Computed values

Within r²SCAN, Si: silicon with 1 B and 2 Sb added, and 2 Si removed, structure b99924 is found to have an energy from the start of -0.44 eV.